| crystal | symmetry | system | functional | remark | formation energy [eV] |
|---|---|---|---|---|---|
| Sn3Ge11 | R3m | neutral Ge vacancy (site 7 of 11), 42-atom cell, Ge-rich | PET-MAD-S 1.6 (machine-learned potential) | - | 1.22 |
| Ti$_{5}$Mo$_{3}$N$_{4}$ | Pmm2 | neutral Vac$_\text{N}$ (next to 5 Mo and 1 Ti), 24-site supercell, all Δμ = 0 relative to the elemental phases | GAM | doubtful: it includes the strain energy of another functional's geometry | 0.36 |
| HfZr$_{2}$TaSe$_{8}$ | P2/m | neutral Vac$_\text{Zr}$ (site 1 of 2), 24-site supercell, all Δμ = 0 relative to the elemental phases | DFT-r2SCAN | doubtful: it includes the strain energy of another functional's geometry | 7.48 |
| CsSnGaF$_{6}$ | P1 | neutral Ga$_\text{i}$, 27-site supercell, all Δμ = 0 relative to the elemental phases | SevenNet-0 (machine-learned potential) | - | 1.03 |
| Ni$_{2}$InSn | Pmm2 | neutral Vac$_\text{Sn}$ (site 1 of 3), 24-site supercell, all Δμ = 0 relative to the elemental phases | SevenNet-0 (machine-learned potential) | - | 2.28 |
| ordered Mg$_{0.25}$Cd$_{0.75}$Se | P3m1 | neutral Vac$_\text{Mg}$, 32-site supercell, all Δμ = 0 relative to the elemental phases | DFT (LDA) | doubtful: it includes the strain energy of another functional's geometry | 5.13 |
| SrNb6Sn6 | P6/mmm | neutral Nb vacancy, 26-atom cell, from the pure elements | DFT-r2SCAN | - | 2.27 |
| RaB$_{2}$PbO$_{6}$ | R-3 | neutral Cu$_\text{i}$, 30-site supercell, all Δμ = 0 relative to the elemental phases | DFT-HSE06 | doubtful: it includes the strain energy of another functional's geometry | 1.85 |
| Mn$_{3}$GaVSe$_{8}$ | R3m | neutral Va$_\text{Se}$ (next to 1 Ga and 3 Mn), 26-site supercell, all Δμ = 0 relative to the elemental phases | DFT-PBEsol | doubtful | 1.93 |
| ordered Ga$_{0.875}$Al$_{0.125}$Te$_{0.5}$Se$_{0.5}$ | P3m1 | neutral Se$_\text{Ga}$ (site 6 of 7), 48-site supercell, all Δμ = 0 relative to the elemental phases | MACE-MPA-0+D3(BJ) (machine-learned potential) | - | 1.67 |
| ordered Sn$_{0.6}$Ge$_{0.4}$Se$_{2}$ | P-3m1 | neutral Ge$_\text{Se}$ (site 5 of 5), 45-site supercell, all Δμ = 0 relative to the elemental phases | DFT (LDA) | doubtful: it includes the strain energy of another functional's geometry | -0.59 |
| ordered In$_{0.125}$Ga$_{0.75}$Al$_{0.125}$Sb | P1 | neutral Vac$_\text{Ga}$ (site 5 of 6), 32-site supercell, all Δμ = 0 relative to the elemental phases | MACE-MPA-0 (machine-learned potential) | - | 1.46 |
| La3ZrSb5 | P63/mcm | neutral Sb vacancy (7-fold site), 36-atom cell, from the pure elements | vdW-DF2 | doubtful: it includes the strain energy of another functional's geometry | 1.40 |
| NbPt7 | C2/m | neutral H interstitial, 32-atom cell, Pt-rich | DFT-r2SCAN | - | 0.60 |
| V$_{3}$CoNi$_{2}$Si$_{3}$ | P3m1 | neutral Si$_\text{Ni}$ (next to 1 Si and 7 V), 36-site supercell, all Δμ = 0 relative to the elemental phases | DFT-HSE06 | doubtful: it includes the strain energy of another functional's geometry | -1.45 |
| FeAsO4 | C2 | neutral Fe vacancy, 24-atom cell, from the pure elements | DFT-HSE06 | doubtful: it includes the strain energy of another functional's geometry | 9.36 |
| ordered Sn$_{0.125}$Ge$_{0.875}$ | C2/m | neutral Vac$_\text{Ge}$ (site 1 of 5), in the germanium-rich limit, using a cell of 32 atoms | DFT-r2SCAN | - | 2.26 |
| InGa3Se3S | R3m | neutral Ga vacancy (next to 1 In and 3 Se), 32-atom cell, from the pure elements | mBEEF | doubtful: it includes the strain energy of another functional's geometry | 2.34 |
| ordered InP$_{0.4}$As$_{0.6}$ | Cm | neutral P$_\text{In}$ (site 2 of 5), 30-site supercell, all Δμ = 0 relative to the elemental phases | DFT-PBEsol | doubtful | 1.85 |
| Hf$_{4}$PdCu | Cmmm | neutral Vac$_\text{Cu}$, 36-site supercell, all Δμ = 0 relative to the elemental phases | DFT-r2SCAN | - | 1.29 |
| TaV$_{3}$Te$_{8}$ | P-6m2 | neutral Va$_\text{Te}$ (site 2 of 4), 36-site supercell, all Δμ = 0 relative to the elemental phases | MACE-MPA-0 (machine-learned potential) | doubtful: it includes the strain energy of another functional's geometry | 1.71 |
| ordered PtSSe$_{0.6}$Te$_{0.4}$ | P3m1 | neutral Pt$_\text{Se}$ (site 2 of 3), 45-site supercell, all Δμ = 0 relative to the elemental phases | r²SCAN+D3(BJ)-ATM | - | 1.08 |
| ordered V$_{3}$W$_{0.5}$Mo$_{0.5}$ | Amm2 | neutral Va$_\text{V}$ (site 2 of 4), 32-site supercell, all Δμ = 0 relative to the elemental phases | MACE-MPA-0 (machine-learned potential) | - | 3.08 |
| TiRuAgAl | I-4m2 | neutral Ru$_\text{Ag}$, 36-site supercell, all Δμ = 0 relative to the elemental phases | PET-OMat-S (machine-learned potential) | - | -1.44 |